{"formula": "the transition state of the gas-phase reaction MoOCl4 + cyclo[OSiH2OSiH2OSiH2] → MoO(OSiH2OSiH2OSiH2Cl)Cl3", "case": "singlet path; second reactant: a molecular model of a siloxane ring of three Si; surface modeled: silica", "xc": "ωB97X-D3(BJ)", "abs(ν_imag) [cm^-1]": 154, "Hirshfeld partial charge summed over the first reactant's atoms [e]": 0.09}
{"formula": "transition state of the gas-phase reaction Mo(CO)5 + Si(OH)(NH2)3 → MoH(OSi(NH2)3)(CO)5", "case": "singlet path; second reactant: a molecular model of a silanol on nitride; surface modeled: silicon nitride", "xc": "ωB97X-D3(BJ)", "abs(ν_imag) [cm^-1]": 1152, "d(C–H) of the additional bond between the reactants [Å]": 1.62, "C–H Mayer BO (additional inter-reactant bond)": 0.24, "Hirshfeld partial charge summed over the first reactant's atoms [e]": 0.21}
{"formula": "the transition state of the gas-phase insertion HfCl4 + SiF2 → Hf(SiClF2)Cl3", "case": "singlet path, step 1 of 2", "xc": "ωB97X-D3(BJ)", "abs(ν_imag) [cm^-1]": 43, "d(Hf–F) of the additional bond between the reactants [Å]": 2.22, "Hf–F Mayer BO (additional inter-reactant bond)": 0.32, "Hirshfeld partial charge summed over the first reactant's atoms [e]": 0.00}
{"formula": "the transition state of the gas-phase reaction Si(CH3)2(N(CH3)2)2 + HOSiH2OSiH2OH → Si(CH3)2(N(CH3)2)(OSiH2OSiH2OH) + HN(CH3)2", "case": "singlet path; path: proton relay through the neighboring OH; second reactant: a molecular model of a pair of neighbouring silanols; surface modeled: silica", "xc": "ωB97X-D3(BJ)", "abs(ν_imag) [cm^-1]": 231, "d(N–Si) of the additional bond between the reactants [Å]": 2.18, "N–Si Mayer BO (additional inter-reactant bond)": 0.41, "Hirshfeld partial charge summed over the first reactant's atoms [e]": 0.40}
{"formula": "transition state of the gas-phase silylation Ti(N(CH3)2)2Cl2 + SiH4 → Ti(N(CH3)2)2(SiH3)Cl + HCl", "case": "on the singlet potential energy surface", "xc": "ωB97X-D3(BJ)", "abs(ν_imag) [cm^-1]": 248, "d(Ti–H) of the additional bond between the reactants [Å]": 2.10, "Ti–H Mayer BO (additional inter-reactant bond)": 0.13, "Hirshfeld partial charge summed over the first reactant's atoms [e]": 0.05}
{"formula": "transition state of the gas-phase oxygen transfer VOCl3 + CO → VCl3 + CO2", "case": "on the singlet potential energy surface", "xc": "ωB97X-D3(BJ)", "remark": "spin-contaminated", "abs(ν_imag) [cm^-1]": 873, "d(V–C) of the additional bond between the reactants [Å]": 3.00, "V–C Mayer BO (additional inter-reactant bond)": 0.13, "Hirshfeld partial charge summed over the first reactant's atoms [e]": -0.10, "magnitude of the net spin population on the first reactant's atoms": 0.41}
{"formula": "the transition state of the gas-phase oxidative addition MoCl4 + SiH4 → MoH(SiH3)Cl4", "case": "singlet path", "xc": "ωB97X-D3(BJ)", "abs(ν_imag) [cm^-1]": 72, "d(Cl–Si) of the additional bond between the reactants [Å]": 2.83, "Cl–Si Mayer BO (additional inter-reactant bond)": 0.12, "Hirshfeld partial charge summed over the first reactant's atoms [e]": 0.02}
{"formula": "the transition state of the gas-phase ligand exchange AlH(CH3)2 + SiCl4 → AlH(CH3)Cl + SiCl3CH3", "case": "singlet path", "xc": "ωB97X-D3(BJ)", "abs(ν_imag) [cm^-1]": 190, "Hirshfeld partial charge summed over the first reactant's atoms [e]": -0.03}
{"formula": "transition structure for gas-phase silyl-group transfer between SnCl4 and SiHCl3 to form Sn(SiCl3)Cl3 and HCl", "case": "on the singlet potential energy surface", "xc": "ωB97X-D3(BJ)", "abs(ν_imag) [cm^-1]": 1198, "d(Sn–H) of the additional bond between the reactants [Å]": 2.06, "Sn–H Mayer BO (additional inter-reactant bond)": 0.14, "Hirshfeld partial charge summed over the first reactant's atoms [e]": -0.02}
{"formula": "the transition state of the gas-phase silylation Zn(C2H5)2 + SiHCl3 → Zn(SiCl3)(C2H5) + C2H6", "case": "singlet path", "xc": "ωB97X-D3(BJ)", "abs(ν_imag) [cm^-1]": 1435, "d(Zn–H) of the additional bond between the reactants [Å]": 1.91, "Zn–H Mayer BO (additional inter-reactant bond)": 0.16, "d(Zn–Cl) of the additional bond between the reactants [Å]": 2.54, "Zn–Cl Mayer BO (additional inter-reactant bond)": 0.35, "Hirshfeld partial charge summed over the first reactant's atoms [e]": 0.20}
{"formula": "transition state of the gas-phase protolysis Pt(MeCp)(CH3)3 + HI → Pt(CH3)3I + MeCpH", "case": "singlet path; MeCpH: 1-methylcyclopentadiene", "xc": "ωB97X-D3(BJ)", "abs(ν_imag) [cm^-1]": 817, "Hirshfeld partial charge summed over the first reactant's atoms [e]": 0.40}
{"formula": "transition state of the gas-phase ligand exchange Ru(acac)2(CO)2 + Si2H6 → RuH(acac)(CO)2 + CH3C(O)CHC(CH3)OSiH2SiH3", "case": "singlet path; acac: acetylacetonate", "xc": "ωB97X-D3(BJ)", "abs(ν_imag) [cm^-1]": 115, "d(Ru–Si) of the additional bond between the reactants [Å]": 2.73, "Ru–Si Mayer BO (additional inter-reactant bond)": 0.30, "Hirshfeld partial charge summed over the first reactant's atoms [e]": 0.07}
{"formula": "transition structure for gas-phase silyl-group transfer between B(CH3)3 and Si2H6 to form CH3B(CH3)SiH3 and SiH3CH3", "case": "on the singlet potential energy surface", "xc": "ωB97X-D3(BJ)", "abs(ν_imag) [cm^-1]": 305, "d(B–Si) of the additional bond between the reactants [Å]": 2.26, "B–Si Mayer BO (additional inter-reactant bond)": 0.36, "Hirshfeld partial charge summed over the first reactant's atoms [e]": -0.05}
{"formula": "transition structure for forming BCl2 and SiCl4 from BCl3 and SiCl3 by gas-phase abstraction", "case": "doublet reaction channel", "xc": "ωB97X-D3(BJ)", "abs(ν_imag) [cm^-1]": 145, "d(B–Si) of the additional bond between the reactants [Å]": 2.49, "B–Si Mayer BO (additional inter-reactant bond)": 0.37, "Hirshfeld partial charge summed over the first reactant's atoms [e]": -0.01, "net spin population (α − β) on the first reactant moiety": 0.74}
{"formula": "the transition state of the gas-phase oxygen transfer CuCl + N2O → CuOCl + N2", "case": "triplet path, step 2 of 2", "xc": "ωB97X-D3(BJ)", "abs(ν_imag) [cm^-1]": 537, "Hirshfeld partial charge summed over the first reactant's atoms [e]": 0.33, "net spin population (α − β) on the first reactant moiety": 0.86}
{"formula": "transition state of the gas-phase reaction Ru(cyclo[CHCHCHCHN])(EtCp) + Si(NH2)4 → Ru(EtCp)(NH2) + Si(NH2)3(cyclo[NCHCHCHCH])", "case": "singlet path, step 2 of 2; second reactant: a molecular model of an amino group; surface modeled: silicon nitride", "xc": "ωB97X-D3(BJ)", "abs(ν_imag) [cm^-1]": 76, "Hirshfeld partial charge summed over the first reactant's atoms [e]": -0.04}